First-principles data

F6FeKOPb in P21/m, no. 11 was studied in r2SCAN+U shifted to the HSE06 gap, where its photon energy at which the direct absorption coefficient reaches 1 μm⁻¹ equals 4.22 eV, its calculated optical absorption onset relative to E_g equals 0.08 eV, its photon energy at which the direct absorption coefficient reaches 10 μm⁻¹ equals 5.56 eV, its direct optical absorption coefficient α at λ = 589 nm equals 0.00 per μm and its photovoltaic efficiency limit of a 0.5 μm film from direct optical transitions equals 0.0 %. Cl2Fe in C2/m, no. 12 was studied in r2SCAN+U+rVV10 shifted to the HSE06 gap, where its photon energy at which the direct absorption coefficient reaches 1 μm⁻¹ equals 3.64 eV, its calculated optical absorption onset relative to E_g equals 0.62 eV, its photon energy at which the direct absorption coefficient reaches 10 μm⁻¹ equals 5.23 eV, its direct optical absorption coefficient α at λ = 589 nm equals 0.00 per μm and its photovoltaic efficiency limit of a 0.5 μm film from direct optical transitions equals 1.3 %. Within r2SCAN+rVV10 shifted to the HSE06 gap, Cl4I2K2Np in C2/m, no. 12 is found to have a photon energy at which the direct absorption coefficient reaches 1 μm⁻¹ of 2.93 eV, a calculated optical absorption onset relative to E_g of 0.20 eV, a photon energy at which the direct absorption coefficient reaches 10 μm⁻¹ of 3.36 eV, a direct optical absorption coefficient α at λ = 589 nm of 0.00 per μm and a photovoltaic efficiency limit of a 0.5 μm film from direct optical transitions of 5.1 %. Within r2SCAN+U shifted to the HSE06 gap, Cl4FeLi2 in Cmmm, no. 65 is found to have a photon energy at which the direct absorption coefficient reaches 1 μm⁻¹ of 4.08 eV, a calculated optical absorption onset relative to E_g of 0.23 eV, a photon energy at which the direct absorption coefficient reaches 10 μm⁻¹ of 5.56 eV, a direct optical absorption coefficient α at λ = 589 nm of 0.00 per μm and a photovoltaic efficiency limit of a 0.5 μm film from direct optical transitions of 0.0 %. Within r2SCAN+U shifted to the HSE06 gap, CoF3 in P3121, no. 152 is found to have a photon energy at which the direct absorption coefficient reaches 1 μm⁻¹ of 4.32 eV, a calculated optical absorption onset relative to E_g of 0.04 eV, a photon energy at which the direct absorption coefficient reaches 10 μm⁻¹ of 4.72 eV, a direct optical absorption coefficient α at λ = 589 nm of 0.00 per μm and a photovoltaic efficiency limit of a 0.5 μm film from direct optical transitions of 0.0 %. Within r2SCAN+U shifted to the HSE06 gap, CoFeMgO4 in P4122, no. 91 is found to have a photon energy at which the direct absorption coefficient reaches 1 μm⁻¹ of 3.66 eV, a calculated optical absorption onset relative to E_g of 0.13 eV, a photon energy at which the direct absorption coefficient reaches 10 μm⁻¹ of 3.94 eV, a direct optical absorption coefficient α at λ = 589 nm of 0.00 per μm and a photovoltaic efficiency limit of a 0.5 μm film from direct optical transitions of 0.7 %.